tetragonal AlInZr [I41/amd]
functional: r2SCAN
interband contribution to ε_2 at 3 eV: 17
interband contribution to ε_2 at 5 eV: 12

tetragonal Au2AgPd [P4/mmm]
functional: r2SCAN
interband contribution to ε_2 at 0.5 eV: 18
interband contribution to ε_2 at 0.75 eV: 16
interband contribution to ε_2 at 1 eV: 14
interband contribution to ε_2 at 1.25 eV: 15
interband contribution to ε_2 at 1.5 eV: 17
interband contribution to ε_2 at 2 eV: 12

SrAu3Be [P4/nmm]
functional: r2SCAN
interband contribution to ε_2 at 0.5 eV: 21
interband contribution to ε_2 at 0.75 eV: 19
interband contribution to ε_2 at 1 eV: 20
interband contribution to ε_2 at 1.25 eV: 20
interband contribution to ε_2 at 1.5 eV: 26
interband contribution to ε_2 at 2 eV: 18

orthorhombic Sn4GaTe5 [Immm]
functional: r2SCAN+rVV10
interband contribution to ε_2 at 0.5 eV: 10
interband contribution to ε_2 at 0.75 eV: 2.4
interband contribution to ε_2 at 1 eV: 4.9
interband contribution to ε_2 at 1.25 eV: 24
interband contribution to ε_2 at 1.5 eV: 56
interband contribution to ε_2 at 2 eV: 45

tetragonal IrLaGeP [P4/nmm]
functional: r2SCAN
interband contribution to ε_2 at 0.5 eV: 1.2
interband contribution to ε_2 at 0.75 eV: 1.6
interband contribution to ε_2 at 1 eV: 4.9
interband contribution to ε_2 at 1.25 eV: 8.2
interband contribution to ε_2 at 1.5 eV: 8.9
interband contribution to ε_2 at 2 eV: 10

orthorhombic ZnAu2Pd3 [Cmmm]
functional: r2SCAN
interband contribution to ε_2 at 0.5 eV: 15
interband contribution to ε_2 at 0.75 eV: 27
interband contribution to ε_2 at 1 eV: 30
interband contribution to ε_2 at 1.25 eV: 28
interband contribution to ε_2 at 1.5 eV: 26
interband contribution to ε_2 at 2 eV: 17

tetragonal MnHf2B2 [P4/mbm]
functional: r2SCAN
interband contribution to ε_2 at 3 eV: 16
interband contribution to ε_2 at 5 eV: 9.2

hexagonal Al3AgLa2 [P63/mmc]
functional: r2SCAN
interband contribution to ε_2 at 0.5 eV: 60
interband contribution to ε_2 at 0.75 eV: 55
interband contribution to ε_2 at 1 eV: 39
interband contribution to ε_2 at 1.25 eV: 37
interband contribution to ε_2 at 1.5 eV: 26
interband contribution to ε_2 at 2 eV: 27

tetragonal Sn2Nb5Ge [I4/mcm]
functional: r2SCAN
interband contribution to ε_2 at 0.5 eV: 63
interband contribution to ε_2 at 0.75 eV: 53
interband contribution to ε_2 at 1 eV: 39
interband contribution to ε_2 at 1.25 eV: 32
interband contribution to ε_2 at 1.5 eV: 27
interband contribution to ε_2 at 2 eV: 22

orthorhombic NiCoSc [Imma]
functional: r2SCAN
interband contribution to ε_2 at 3 eV: 14
interband contribution to ε_2 at 5 eV: 8.1

orthorhombic Al4CuCoY2 [Amm2]
functional: r2SCAN
interband contribution to ε_2 at 0.5 eV: 36
interband contribution to ε_2 at 0.75 eV: 24
interband contribution to ε_2 at 1 eV: 23
interband contribution to ε_2 at 1.25 eV: 32
interband contribution to ε_2 at 1.5 eV: 26
interband contribution to ε_2 at 2 eV: 21

monoclinic In3Pt2Sr2 [C2/m]
functional: r2SCAN
interband contribution to ε_2 at 0.5 eV: 41
interband contribution to ε_2 at 0.75 eV: 41
interband contribution to ε_2 at 1 eV: 33
interband contribution to ε_2 at 1.25 eV: 26
interband contribution to ε_2 at 1.5 eV: 18
interband contribution to ε_2 at 2 eV: 16